Computed values

At the PET-MAD-S 1.6 (machine-learned potential) level, Cu3Ir [Pm-3m] shows a transverse speed of sound in a polycrystal of 2.407 km/s and an elastic Debye temperature of 348.7 K.
According to PBEsol, CaPb3Se4 [Pm-3m] has a transverse speed of sound in a polycrystal of 2.011 km/s and an elastic Debye temperature of 219.9 K.
As measured, K0.25Rb0.75Cl (alloy, rock salt, Fm-3m) has a transverse speed of sound of 1.733 km/s (300 K, Hill average from single-crystal stiffnesses, resonance). According to PBEsol, Rb$_{3}$KCl$_{4}$ [Pm$\bar{3}$m, No. 221] has a transverse speed of sound in a polycrystal of 1.806 km/s and an elastic Debye temperature of 184.9 K.
Measurements on unstrained GaSb (F-43m) find a transverse speed of sound of 2.52 km/s. Measurements on unstrained GaSb (zincblende, F-43m) find a Debye temperature of 266 K (300 K). According to PBEsol, GaSb (-2% biaxial strain in the (001) plane) has a transverse speed of sound in a polycrystal of 2.342 km/s and an elastic Debye temperature of 256.1 K.